CaMgAg [I4mm] by DFT-LDA → calculated bandgap energy 0.0 eV